We ran ωB97X-D3(BJ) on the vapour-phase ligand metathesis Cu[MeC(NiPr)2] + Al(C2H5)3 → Cu(C2H5) + Al[MeC(NiPr)2](C2H5)2 (iPr-amd: N,N'-diisopropylacetamidinate) and found that its Cu-C distance (new bond in the first product) is 1.92 Å, its Cu-C Mayer bond order (new bond in the first product) is 1.09, its Hirshfeld charge on the Cu in the first product is 0.26 e, its Al-N distance (new bond in the second product) is 1.94 Å, its Al-N Mayer bond order (new bond in the second product) is 1.33 and its Hirshfeld charge on the Al in the second product is 0.46 e.